Calculations on the tungsten titanium oxide WTiO<sub>4</sub> [I-4m2] (under biaxial strain of +3% in the (001) plane) with GGA-PBE yield a cell volume per atom of 11.7 Å^3/atom.

With GGA-PBEsol, we obtain for Co<sub>6</sub>Ge<sub>3</sub>Si<sub>3</sub>Zr [P-6m2] (external pressure of 6 GPa) a cell volume per atom of 11.9 Å^3/atom.

With GGA-PBEsol, we obtain for the strontium gallium tantalum nitride Sr<sub>2</sub>GaTaN<sub>4</sub> [P4mm] a cell volume per atom of 14.9 Å^3/atom.

Calculations on Ba<sub>2</sub>BiMn<sub>2</sub>Sb<sub>3</sub> [I4mm] (under biaxial strain of -1.5% in the (001) plane) with GGA-PBE yield a cell volume per atom of 30.8 Å^3/atom.

Calculations on Ge<sub>3</sub>O<sub>8</sub>Si [Immm] (under biaxial strain of -3% in the (001) plane) with PET-OMat-S (machine-learned potential) yield a cell volume per atom of 8.8 Å^3/atom.

Calculations on stannite Cu2CdGeSe4 [I-42m] with r2SCAN meta-GGA yield a cell volume per atom of 23.1 Å^3/atom.

Calculations on O<sub>8</sub>Si<sub>3</sub>Zr [C2] with MACE-MPA-0 (machine-learned potential) yield a cell volume per atom of 18.2 Å^3/atom.

With PW91, we obtain for RuIr intermetallic [P4/mmm] a cell volume per atom of 14.1 Å^3/atom.

With PET-OMat-S (machine-learned potential), we obtain for Pb<sub>4</sub>SSe<sub>2</sub>Te [Pmm2] (external pressure of 3 GPa) a cell volume per atom of 29.0 Å^3/atom.

Calculations on SnWTe4 [P-6m2] with DFT-LDA yield a cell volume per atom of 26.8 Å^3/atom.

With GFN1-xTB (tight binding), we obtain for the indium gallium arsenide InGa<sub>2</sub>As<sub>3</sub> [Imm2] (external pressure of 1 GPa) a cell volume per atom of 24.0 Å^3/atom.

With GGA-PBE, we obtain for Cs2RbF3 [I4/mmm] a cell volume per atom of 27.1 Å^3/atom.